Simulation summary

| Formula | Space group | Theory | Formation energy [eV per atom] | experiment |
|---|---|---|---|---|
| VTaSr2O6 | C2/m | DFT-PBE | -2.88 | - |
| CoFeZr2Sb2 | P-4m2 | DFT-r2SCAN | -0.59 | - |
| CoFeUSi2 | P4/nmm | DFT-r2SCAN | -0.51 | - |
| CsAg2As | P4/nmm | r2SCAN+rVV10 | -0.29 | - |
| Nb6Ti3Se | Cmcm | DFT-r2SCAN | -0.24 | - |
| KCN | Imm2 | r2SCAN+rVV10 | -0.38 | KCN (Fm-3m): formation enthalpy = -0.39 eV/atom (298 K) |
| Ag3BaGe2 | P6/mmm | DFT-r2SCAN | -0.09 | - |
| CdRaSiTe4 | I-4 | HSE06+D3 | -0.74 | - |